Simulation summary

r2SCAN+rVV10 run on hydroxylated α-cristobalite SiO2(101) (single silanols, 4.9 OH/nm²), O atom (in C3H11HfO6Ti; bonded to C, Ti and Hf) of the adsorbed product of the step Hf-O-H* + Ti(OMe)4 → Hf-O-Ti(OMe)3* + MeOH (earlier: HfCl4 binds at O-H and loses Cl as HCl, then H2O replaces the grafted group's Cl with OH, releasing HCl (three times)), coverage = 0.61/nm2 (remark: the product may have lower forms) finished: oxygen–carbon bond length = 1.42 Å, oxygen–titanium bond length = 1.90 Å, oxygen–hafnium bond length = 2.26 Å, perpendicular height above the outermost heavy atom of the adsorbate-free substrate = 2.9 Å